First-principles data

Within DFT-PBEsol, andalusite (Al$_{2}$SiO$_{5}$) is found to have a reciprocal of the direction-averaged inverse hole effective mass of 3.055 m0.
Within evGW0@r2SCAN, monoclinic Ca$_{2}$LaBiO$_{6}$ in C2/m, #12 is found to have a theoretical VBM–CBM gap of 3.50 eV.
Within vdW-DF2, tetragonal Ta$_{4}$Ni in I4/m, #87 is found to have a volume per atom of 17.7 Å3/atom.
CsAlS2 in C2/c (on the lattice of CsAlSe2) was studied in AM05 (remark: doubtful), where its reciprocal of the direction-averaged inverse hole effective mass equals 2.664 m0.
orthorhombic Li$_{2}$CaAsP in Fmm2, #42 (ordered variant in Fmm2) was studied in DFT-PBEsol (remark: doubtful: it relaxed to a cell whose proportions differ from the given one's by over 8%), where its enthalpy of formation equals -0.81 eV/atom.
Within PET-OMAD-S (machine-learned potential), orthorhombic ordered Cd$_{0.5}$Hg$_{0.5}$Se$_{0.25}$Te$_{0.75}$ in Fmm2, #42 is found to have a bulk modulus B of 43 GPa.
Within AM05, monoclinic Cs$_{3}$Nb$_{2}$S$_{11}$ in C2/c, #15 (remark: doubtful: it includes the strain energy of another functional's geometry) is found to have an enthalpy of formation of -0.85 eV/atom.
Within DFT-PBEsol, Pt4In3Sn in I4/mmm is found to have a bulk modulus B of 156 GPa.
Within PET-OMat-S (machine-learned potential), MgY2 in I4/mmm (+1.5% biaxial strain in the (100) plane) is found to have an E$_{strain}$ of 2.103 meV atom⁻¹ and a mean biaxial stress (tension positive) of 0.743 GPa.
Within DFT-r2SCAN, rhombohedral CoNiSe$_{3}$ in R$\bar{3}$, #148 is found to have a DOS within ~0.2 eV of E$_{F}$ of 0.732 states/eV per atom.
monoclinic Ag$_{2}$CdS$_{2}$ in P2$_{1}$/c, #14 was studied in PET-OMAD-S (machine-learned potential), where its bulk modulus B equals 67 GPa.
Within MACE-MPA-0 (machine-learned potential), rhombohedral KBiSn$_{2}$O$_{6}$ in R3, #146 (remark: without LO-TO splitting) is found to have a highest Γ-point phonon frequency of 648 cm^-1.
FeCoNi3 in R3m (at 16 GPa) was studied in MEAM (force field), where its volume per atom equals 10.4 Å3/atom.
trigonal Hf$_{2}$W$_{7}$ in P$\bar{3}$m1, #164 was studied in DFT-PBEsol, where its DOS within ~0.2 eV of E$_{F}$ equals 0.667 states/eV per atom.
Within DFT-r2SCAN, monoclinic ordered Ti$_{0.5}$Zr$_{0.5}$O$_{2}$ in C2/m, #12 (+3% [001] uniaxial strain) (remark: doubtful) is found to have a m$_{e}$* of 3.53 m0.
Within HSE06+D3, tetragonal elemental fluorine in I4/m, #87 (remark: doubtful: two programs disagree under rev-vdW-DF2) is found to have a volume per atom of 17.6 Å3/atom.